{"compound": "ZrHfO4", "space_group": "Pc, no. 7", "system": "Ag substitutional on Hf, polar orthorhombic phase, Hf and Zr in alternate (001) planes, charge -2, spin 1/2, about C1 symmetry, nucleus: O with 2 Zr at 2.12 to 2.19 Å, 1 Hf at 2.19 Å and 1 Ag at 2.21 Å, 2.21 Å from the atom with the most spin", "method": "HSE", "¹⁷O A-tensor eigenvalue of smallest magnitude [MHz]": -28.9, "¹⁷O HFC principal value Aii (second largest in magnitude) [MHz]": -29.0, "oxygen-17 hyperfine interaction tensor eigenvalue farthest from zero [MHz]": -74.0, "core-polarization contribution to the ¹⁷O isotropic hyperfine coupling constant [MHz]": 12.2}
{"compound": "β-Ga2O3", "space_group": "C2/m", "system": "Ca on Ga's site, charge +1, spin 1, on the Ga site with 6 O at a mean 2.00 Å, about C1 symmetry, nucleus: O with 3 Ga at 1.84 to 1.98 Å, 2.73 Å from the atom with the most spin", "method": "HSE", "¹⁷O A-tensor eigenvalue of smallest magnitude [MHz]": -1.60, "¹⁷O HFC principal value Aii (second largest in magnitude) [MHz]": -1.76, "oxygen-17 hyperfine interaction tensor eigenvalue farthest from zero [MHz]": -25.3, "core-polarization contribution to the ¹⁷O isotropic hyperfine coupling constant [MHz]": 6.60}